1. uranium dialuminide (UAl2) (#227), +3% uniaxial strain along [001], other dimensions held: PBEsol+SOC total magnetic moment per atom 0.7 μ_B/atom